Computed values

Fr2Mn2BrCl5 in #38, +0.8% uniaxial strain along [100] / r²SCAN+rVV10 (remark: not the ground state) / volume per atom: 29 Å³/atom
GaB2P3 in #156 / DFT-r2SCAN / me*: 0.33 m_e